Simulation summary

- Nd3CoGaSe7 (P63, #173): DFT (PBE) formation energy -1.6 eV per atom
- NbW2MoC4 (Cmm2, #35): MACE-MPA-0 (machine-learned potential) formation energy -0.1 eV per atom